Crystal & Symmetry & Case & Functional & Remark & Result \\
\hline
Pt8V & I4/mmm, no. 139 & - & r²SCAN+rVV10 & - & volume 14.8 Å^3/atom \\
YCu2Ga2 & I4/mmm & - & r2SCAN & - & cell parameter a 4.137 Å; unit-cell parameter c 9.870 Å \\
GaZr2N & P63/mmc, no. 194 & Vac_Ga[0], 32-atom cell, from the pure elements & MACE-MPA-0 (machine-learned potential) & - & E_form 2.07 eV \\
GaNbTiC & P-6m2, no. 187 & - & r²SCAN+SOC & - & DOS near EF (about ±0.4 eV) 0.312 states/eV per atom \\
GaNi2Sc3 & P4/mmm, no. 123 & - & PBEsol & without LO-TO splitting & highest Γ-point phonon frequency 268 cm-1 \\
(010) ZnBe2Te3 surface & Cc, no. 9 & 6.1 Å film & MACE-MPA-0 (machine-learned potential) & - & γ_surf 0.30 J m⁻² \\
(100) Ni2Co5Fe surface & I4/mmm, no. 139 & 3.5 Å film & WC & - & magnetic moment per atom 1.70 μB per atom \\
AuYSrSe2S & Pm, no. 6 & - & SOGGA11 & - & formation enthalpy -1.47 eV per atom \\